formula & space group & theory & remark & result \\
\hline
InAl$_3$As$_2$Sb$_2$ & R3m & PET-OMAD-S (machine-learned potential) & without LO-TO splitting & highest-frequency Γ mode without LO–TO splitting 348 cm⁻¹ \\
Sr2HgO3 & R-3m & r2SCAN & - & formation energy per atom -2.23 eV per atom \\
CsKSn$_2$O$_3$ & C2 & HSE06 & - & bulk elastic modulus 19 GPa \\
Pt2B & Pnnm & PBEsol & - & formation energy per atom -0.25 eV per atom \\